Task: estimate the DFT (r2SCAN) result for the (010) surface of GaAlTe3 (Cc) (6.3 Å film).
Answer: CBM depth below vacuum 4.40 eV

Q: What does HSEsol give for the (110) surface plane of InTlF3 (C2/m, No. 12) (16.7 Å film)?
A: The CBM depth below vacuum is 3.09 eV.

Q: What does DFT (PBEsol) give for a sheet of Zr2TiS3Se3?
A: The CBM depth below vacuum is 5.45 eV.

Task: estimate the HISS+SOC result for the (100) surface plane of In5As4Sb (Imm2, No. 44) (4.4 Å film).
Answer: CBM depth below vacuum 3.44 eV

Task: estimate the sX-LDA result for the (110) surface of Ca2Nb2O7 (C2/m) (5.5 Å film).
Answer: CBM depth below vacuum 2.98 eV

Task: estimate the HISS result for the (001) surface plane of lisiguangite (BiPtCuS3) (18.7 Å film).
Answer: CBM depth below vacuum 4.02 eV

Task: estimate the DFT (PBEsol) result for the (100) surface of LaBiO2Te (I4mm) (8.1 Å film).
Answer: CBM depth below vacuum 2.60 eV

Q: What does HISS give for the (010) surface of RbBi2Br7 (P-1) (9.1 Å film)?
A: The CBM depth below vacuum is 3.78 eV.